Calculations on Sc2InGaO6 [P-6m2] with DFT-LDA yield a ΔE$_f$ of -3.0 eV/atom.
Calculations on 4H-zinc(II) sulfide (starting from the P63mc structure) with GGA-PBEsol yield a ΔE$_f$ of -0.8 eV/atom. Experiment gives ZnS (phase not stated) a formation enthalpy of -202.9 kJ/mol (298.16 K).
With PBE+D3(BJ), we obtain for PbZnSSe [No. 156] (+1.5% uniaxial strain parallel to [1$\bar{1}$00]) (remark: doubtful: the gap is so narrow that the bands may be inverted) a hole conductivity effective mass (directional harmonic mean) of 0.300 mₑ.
Calculations on pyrochlore Lu2Ti2O7 [Fd-3m] (-2% biaxial strain in the (001) plane) with MACE-MPA-0 (machine-learned potential) yield an atomic volume of 11 Å3/atom.
With rVV10, we obtain for protactinium(V) oxybromide [No. 12] (+2.4% shear deformation between [100] and [010]) a strain-induced change in total energy of 0.295 meV per atom and a tangential stress of 0.132 GPa.
Calculations on a free-standing 2D crystal of Sb$_2$SeTe$_2$ (biaxial strain ε$_∥$ = +0.5%) with revPBE (remark: doubtful) yield an ionization potential of 5.0 eV.
Calculations on iron platinum [No. 221] (same cell size and shape as FeCo) with GGA-PBE yield a net spin moment of 1.4 μB per atom. In experiments on unstrained FePt (L1_0, P4/mmm), the saturation moment per atom is 1.7 μB (approximate value, magnetometry).
Calculations on PtCu$_2$Al$_3$ [No. 123] with PET-OMat-S (machine-learned potential) yield a ΔE$_f$ of -0.4 eV/atom.